First-principles data

MgTiIrPt (100) (I4̄m2), t_film = 6.2 Å / r2SCAN / density of states within about 0.2 eV of the Fermi level: 0.689 states/eV per atom
HfNb₂Sb (Cmcm) / HLE17 / density of states within about 0.2 eV of the Fermi level: 0.801 states/eV per atom
TiPd₂ (I4/mmm) / optB88-vdW / density of states within about 0.2 eV of the Fermi level: 0.674 states/eV per atom / mean Fermi velocity: 3.265 10⁵ m/s
Sc4AsS3 (I4/mmm), (100) surface, 5.2 Å film / HSE06 (remark: doubtful) / density of states within about 0.2 eV of the Fermi level: 0.424 states/eV per atom
Ca2Pd (P-62m) / r2SCAN / density of states within about 0.2 eV of the Fermi level: 0.498 states/eV per atom
Hf₅VRu₄ (P4/mmm) / vdW-DF (remark: not the ground state; doubtful) / density of states within about 0.2 eV of the Fermi level: 0.605 states/eV per atom
MgZn₆Ga₂ (010) (Immm), t_film = 7.4 Å / HSE06 / density of states within about 0.2 eV of the Fermi level: 0.370 states/eV per atom
Zr₆Al₂P (101̄0) (P6̄2m), t_film = 19.5 Å / HSE06 / density of states within about 0.2 eV of the Fermi level: 0.634 states/eV per atom